Computed values

| Formula | Space group | System | Method | Remark | Result |
|---|---|---|---|---|---|
| H₂(ads) → 2 H(ads) on Al/Co-terminated CoAl(110), CH₃ precoverage 7.7 nm⁻² | - | surface cell area 0.91 nm² | rev-vdW-DF2 | this method missed its lab check on clean surfaces' barriers; the clean surface's value is doubtful; it binds differently on the clean surface | change in apparent activation energy relative to the clean surface, both measured from the gas phase 1.10 eV |
| ordered Ga₀.₂₅Al₀.₇₅P | P4̄3m | C at the Ga position (C_Ga), alloy with an ordered atomic arrangement | r2SCAN with HSE06 band edges | a charge may not be stable; this method missed its lab check on levels | zero-phonon transition energy for hole capture by the q = 0 defect 1.62 eV; Franck–Condon relaxation energy on hole trapping by the 0 charge state 0.14 eV; mean phonon energy of the q → q + 1 hole-capture transition with q = 0 46 meV; lower bound to the Huang-Rhys S factor for hole capture at a centre in charge state 0 3.1; classical nonradiative hole-trapping barrier (defect charge 0 before capture) 3.86 eV; PL FWHM (300 K, hole capture, initial charge 0) 0.23 eV |
| alpha-alumina | R3̄c | interstitial Ru atom (Ruᵢ), charge 0, spin 1, about S6 symmetry, nucleus: Al with 6 O at 1.85 to 2.01 Å, 2.81 Å from the atom with the most spin, mean of 6 alike | hybrid DFT (HSE06) | the ground state is unsure; the isotropic part lacks core polarization | smallest-magnitude principal component of A(²⁷Al) -0.31 MHz; intermediate-magnitude principal value of the ²⁷Al hyperfine tensor -2.40 MHz; largest-magnitude principal value of the ²⁷Al hyperfine tensor -2.50 MHz |
| tetragonal (P42/nmc) HfO2 with Ho on 6.25% of the cation sites and compensating vacancies on 1.56% of the O sites | - | stress-free, one quasi-random Hf30Ho2O63 cell | r2SCAN+rVV10 | - | effective CN of Ho 7.7; average length of bonds to Ho 2.314 Å; effective CN of Hf 6.7; average length of bonds to Hf 2.142 Å; effective CN of O 3.4; average length of bonds to O 2.150 Å |
| wurtzite gallium nitride | P6₃mc | pair made of a vacancy on the N sublattice and As at the N position (V_N–As_N), total magnetic moment 0 μB for q = +1 and 1 μB for q = 0, metastable configuration at q = +1 | DD-r2SCAN | such values missed their lab check | PL FWHM (0 K, hole capture, initial charge 0) 0.39 eV |
| bare (111) surface of cubic bixbyite Y₂O₃ | - | etch step *Y + *OH + HCl(g) → *Y-Cl + H2O(g) (HCl turning OH into H2O; once the site has reacted with 1 HCl), 1.94 nm² surface cell | HSE06-D3(BJ)//r2SCAN+rVV10 | - | lowest unoccupied energy level of the slab relative to vacuum after the reaction step and removal of any gaseous product -2.32 eV |
| a-In–Ga–Zn–O with cation ratio In:Ga:Zn = 1:1:4 | - | Zn atom (bonded to 4 O; 2.97 Å from the defect) at an O vacancy holding two H (charge 0; as two H on metals; the missing O was bonded to 2 In and 2 Zn; nearest metals In at 2.0 Å, Zn at 2.1 Å, Zn at 2.2 Å, In at 2.9 Å and Ga at 3.1 Å) | DFT (r2SCAN) | such values missed their lab check; a learned potential made the glass | nuclear quadrupole coupling constant C_Q of ⁶⁷Zn 19.1 MHz; η (EFG) 0.65 |
| amorphous In-Ga-Zn oxide (In:Ga:Zn = 2:3:1) | - | mean spectrum of 8 random O atoms, defect-free, quenched sample 2, 1 eV broadening, energy scale calibrated to ZnO's measured peak | r2SCAN with a full core hole | not checked against measurements; a learned potential made the glass | σ_peak (O K-edge absorption, 1st of 2 peaks) 1.01 Mb; σ_peak (O K-edge, 2nd of 2 peaks) 0.83 Mb |